compound, symmetry, system, theory, result
Ni3PtCu12, Im-3m, -, BEEF-vdW, DOS within ~0.4 eV of E_F 0.637 states/eV per atom
Sr2Rh5Zn5, Pmmm, "Eu replacing Sr (EuSr) (next to 12 Rh and 6 Zn), 1 of 4 replaced", PBEsol, unit cell dimension a 4.015 Å; lattice parameter b 5.520 Å; cell length c 9.171 Å; mean dopant-site bond length (CN = 18) 3.272 Å; lattice volume change on a per-atom basis -0.551 %